HSE06 on r²SCAN geometries gives an In atom (bonded to 6 O at 2.09 to 2.25 Å) in amorphous indium gallium oxide with an atomic In:Ga ratio of 2:1 (melt-quench model no. 6, without defects) (remark: such values missed their lab check, which had only other elements; a learned potential made the glass) a ¹¹⁵In NMR quadrupolar coupling parameter C_Q of -218 MHz. r²SCAN+rVV10 predicts that a shorted metal-insulator-metal capacitor with WSi2(110) electrodes and a wurtzite ZnO(0001) dielectric (8 cation planes thick, tetragonal WSi2 strained to fit the film, abrupt single-domain model, planes counted from the interface that the polarization points away from) (remark: not checked against measurements; the electrode is strained by up to 5.8%) has a layer-resolved density of states at EF for cation layer 1 of 0.020 per eV per cation, a layer-resolved density of states at EF for cation layer 2 of 0.0067 per eV per cation, a layer-resolved density of states at EF for cation layer 3 of 0.0034 per eV per cation, a layer-resolved density of states at EF for cation layer 4 of 0.0017 per eV per cation, a layer-resolved density of states at EF for cation layer 5 of 0.00093 per eV per cation and a layer-resolved density of states at EF for cation layer 6 of 0.0015 per eV per cation. r2SCAN meta-GGA gives a C dangling bond (backed by three Si) near the interface of Al2O3 on 4H-SiC(0001) (0.9 Å into the 4H-SiC from interface 2, the C face, (000-1), of 4H-SiC against Al2O3, total charge +1, reaction: among the atoms of C-H + H on an anion, a step that breaks C-H, C-Al, O-Al and O-H and forms C-H, C-H, O-Al, Al-O, O-Al, Al-H and Al-O) (remark: one path at one site in one model; not checked against measurements) a ΔE = E_final − E_initial of 0.89 eV. DD-PBE0 on HSE06 geometries predicts that the H–Al complex (H_i–Al_Si) in zircon-type ZrSiO4 (charge +1, spin 1/2, about C1 symmetry, nucleus: Zr with 8 O at 2.06 to 2.32 Å, 2.23 Å from the atom with the most spin) has a ⁹¹Zr quadrupole coupling constant CQ of -18.4 MHz and a N↑ − N↓ in the atom's Voronoi cell of -0.010 electrons. one-shot HSE06 on r²SCAN+rVV10 orbitals and geometries predicts that a free-standing (111) film of 6 cation layers cut from monoclinic (P21/c) ZrO2 (bare, doped with 1 Sr for Zr and 1 O vacancy per 49 Å² cell, dopants in the middle layers) (remark: not checked against measurements; the k-mesh can miss a band edge) has an ionization potential (IP) at the face with the higher vacuum level of 7.84 eV, an ionisation energy on the lower-vacuum-level side of 7.53 eV, a higher-vacuum-level-side electron affinity of 2.74 eV, an EA (lower-vacuum-level face) of 2.43 eV and a computed bandgap (counting any surface states) of 5.10 eV. rev-vdW-DF2 predicts that Zr(CH3O)(MeCp) adsorbed on Al-terminated D023-ZrAl3(110) (remark: this method missed its lab check) has a ΔE_form (ref. Zr(s), CH4(g), H2O(g), H2(g)) of 3.32 eV. r²SCAN+rVV10 gives the reaction OH* + H* → H2O(g) (recombinative desorption) at two neighbouring top atoms (In-OH and In-H) on H-precovered InN(0001), reaction site excepted (three out of four top-layer atoms carry H, 1.30 nm² simulation cell) (remark: this method missed its lab check on barriers; the surface rearranged as it relaxed) an activation barrier of 1.26 eV and an overall kinetic barrier for reaction and desorption (largest cumulative climb between any state and a later one) of 1.45 eV. rev-vdW-DF2 predicts that CHCC(O)O adsorbed on Ir(100) (remark: this method missed its lab check) has a formation energy w.r.t. CH4(g) + H2O(g) + H2(g) of 3.59 eV. r²SCAN molecular dynamics gives the recoil ejection of Ti from the surface of initially bare TiN(100), then modified (N replaced by O: 11.2 per nm²) (kick along the outward normal to the Ti atom, which has 5 Ti-O bonds to the surface and lies 0.88 Å below the highest atom, 0.71 nm² cell at 0 K, one trajectory after a recoil of 5.955 eV) a m(Ti) within the atomic spheres at t = 117.3 fs of 2.45 μB, a m(Ti) within the atomic spheres at t = 153.79 fs of 2.50 μB and a m(Ti) within the atomic spheres at t = 198.7 fs of 2.51 μB. r2SCAN meta-GGA predicts that a native N interstitial in 2H-AlN (charge -3, Cs symmetry, atom: the defect's N, with 5 Al as neighbours) has a largest wavenumber from the one-atom partial Hessian (rest of the lattice frozen) of 809 cm⁻¹, an Einstein wavenumber along the intermediate principal axis (all other atoms fixed) of 610 cm⁻¹ and a lowest principal Einstein frequency of the atom with the rest of the lattice held fixed of 579 cm⁻¹. r2SCAN meta-GGA predicts that NbSi2 (niobium silicide) (P6222, hexagonal) (C40-type structure, fully relaxed shear deformation in the (0001)[01-10] system) has a minimum eigenvalue of the acoustic tensor at 19.7% shear strain of 33.1 GPa. r²SCAN+rVV10 gives the band of the bend of OH bonded to two Hf (the higher in wavenumber of 2 such; 2 modes per cell) at the reacting site before the step O-H* + SiCl4 → O-SiCl3* + HCl on hydroxylated m-HfO2(-111) surface (OH coverage: 2.3 nm⁻² terminal, 2.3 nm⁻² bridging) (1.3 nm² surface cell) (remark: such values missed their lab check in r2SCAN+rVV10) a harmonic vibrational frequency (intensity-weighted average) of 1084 cm⁻¹ and an ω_harm (D in place of H) of 786 cm⁻¹. DD-r²SCAN gives La on Zr's site next to a vacancy of O in HfZrO4 (Pc) (on the O site with 1 Hf + 2 Zr neighbours at a mean 2.11 Å, net spin 1 μB at charge +2 and 0 μB at charge +1) (remark: such values missed their lab check) a photon energy of vertical emission on electron capture at charge +2, if radiative of 4.11 eV. binary-encounter-Bethe (BEB) theory on G0W0 levels//ωB97X-D3(BJ) gives gaseous SiFCl2Br (name: bromodichlorofluorosilane) (remark: not checked against measurements) a Maxwellian EII rate coefficient at kT_e = 2 eV of 1.9e-16 m³/s, a Maxwellian EII rate coefficient at kT_e = 3 eV of 2e-15 m³/s, a Maxwellian EII rate coefficient at kT_e = 5 eV of 1.6e-14 m³/s and a Maxwellian EII rate coefficient at kT_e = 10 eV of 8.9e-14 m³/s. r²SCAN-D4/SMD//B3LYP-D4 predicts that the Sn(OH)3-OSi(OH)3 + HF2⁻ reaction in water (Sn–O bond breaking, Sn silicate cluster model) (microsolvated by 3 additional H2O, etchant at 1 M, associative route (new group binds the metal first), not the lowest identified) (remark: this method missed its lab check; the metal has fewer neighbors than in many solids, so may react far more easily than its film; the metal may hold too few waters; ωB97M-V's barriers on metals are below measured ones; forms with a further bridge, which can be much lower, were left out) has a Gibbs free energy barrier at 25 °C (largest rise from the reactants or any preceding minimum) of 50.0 kJ/mol. r²SCAN ΔSCF on r²SCAN+rVV10 geometries predicts that an F atom (in F5W; bonded to W; F-W 1.88 Å; one of 4 alike) of the adsorbed product of the step S-H* + WF6 → S-WF5* + HF on SH/H-terminated Ge(100)-(2×1) (one of each per dimer, all SH on the same side of the dimer row) (adsorption density 0.78 nm⁻²) (remark: not checked against measurements; the product may have lower forms; less sure, as electrons probably drifted into a level that the hole pulls down) has a F 1s core-level shift (CLS) from the line of F bound to W in gas-phase WF6 of -3.31 eV and a final-state contribution to the F 1s core-level shift relative to F bonded to W in gas-phase WF6 of -2.30 eV. r2SCAN meta-GGA gives the recoil ejection of Cl from the surface of initially clean Al(111) surface with Cl at a coverage of 1.2 × 10¹⁴ cm⁻² (topmost Cl, bonded to 1 surface Al atom, initial velocity along the outward normal, 0.83 nm² supercell, T = 0 K) (remark: this method missed its lab check on differences between elements' cohesive energies) a ΔE for removal of neutral Cl to infinity (all atoms frozen) of 3.54 eV. G0W0@ωB97X-D3(BJ)//ωB97X-D3(BJ) gives gaseous RhCp(NMe3) (name: (cyclopentadienyl)(trimethylamine)rhodium) (remark: not checked against measurements) an ionization energy of occupied level 19, counted from the highest, degenerate levels grouped of 16.6 eV, an ionization energy of occupied level 20, counted from the highest, degenerate levels grouped of 16.8 eV, an ionization energy of occupied level 21, counted from the highest, degenerate levels grouped of 17.2 eV, an ionization energy of occupied level 22, counted from the highest, degenerate levels grouped of 20.5 eV, an ionization energy of occupied level 23, counted from the highest, degenerate levels grouped of 21.6 eV and an ionization energy of occupied level 24, counted from the highest, degenerate levels grouped of 23.5 eV. ωB97M-V/SMD//B3LYP-D4 gives the cleavage of the Si–Si bond in the Si cluster model Si(OH)3-SiF3 by aqueous HF2⁻ (plus 3 explicit H2O, etchant conc. 1 M, proceeding associatively) (remark: this method missed its lab check) a Gibbs free energy barrier at 25 °C (largest rise from the reactants or any preceding minimum) of 25.4 kJ/mol, a lg(k/s⁻¹) per bond from Eyring theory at 25 °C and c(etchant) = 1 mol/L of 8.3 and an Eyring log(k2/M⁻¹ s⁻¹) per bond at 25 °C and infinite dilution of 8.3. r2SCAN meta-GGA gives a Zn atom (with a share of the trapped electrons; neighbours O at 1.88, 1.97 and 2.13 Å; nearest metal In at 2.50 Å; 1.91 Å from the defect) at an O vacancy with one H 3.4 Å away (charge -1; as H on metal; the missing O was bonded to 4 Zn; the metals nearest to the vacant site are In at 1.8 Å, Zn at 1.9 Å, Zn at 1.9 Å, Zn at 2.7 Å and Zn at 3.1 Å) in amorphous In-Zn oxide (In:Zn = 1:3) (remark: a learned potential made the glass; it may ionize in a larger cell; metals trap two of the electrons, and in HSE06 such forms are almost never as stable as charge +1) an increase in s-electron count within the atomic sphere relative to the same atom without the defect of 0.06. HSE06 hybrid DFT predicts that O interstitial near the Si(001) interface with Al2O3 (0.6 Å into the Si from interface 2, the lower (001) face of Si against Al2O3, bonded to 2 Si at charge 0, bonded to 2 Al at charge -2) (remark: one site in one model; one charge is only metastable; not converged with the cell's size; its depth differs with its charge; this method missed its lab check; includes rebonding) has a mass-weighted distortion ΔQ (0/-2) of 16.1 amu^½ Å. DFT-LDA predicts that polar orthorhombic (Pca21) HfO2 with Pr on 12.5% of the cation sites and compensating vacancies on 3.12% of the O sites (stress-free, one quasi-random Hf28Pr4O62 cell, lowest unconstrained path found for polarization reversal in 32 formula units) (remark: not checked against measurements; the polar phase is strongly distorted) has a ferroelectric switching barrier of 66.4 meV per formula unit. rev-vdW-DF2 predicts that gaseous LiC10H28NOSi2 in the saturated vapor over solid Li2(hmds)2(C4H10O)2 (C4H10O has SMILES CCOCC) (molecular crystal, space group P-4n2, 2 formula units per primitive cell) (remark: this method missed its lab check on differences between like compounds; melting and decomposition are ignored; this method overstates metal-organics' vapor pressures, on average over tenfold; a very soft mode may overstate the entropy and pressure; this functional's sublimation energies depend on the pseudopotentials) has a mole fraction at the temperature giving a vapor pressure of 1 Torr of 0.88. HISS gives a Si vacancy with added 4 H near the interface of SiO2 on 4H-SiC(11-20) (interface 1, depth 2.3 Å on the 4H-SiC side) (remark: one site in one model; the defect moves or rebonds away from this site; a broken-symmetry spin state; not checked against measurements) an EB (positive = exothermic binding) from 4 atomic H, same charge 0 on both sides of the reaction of 15.31 eV.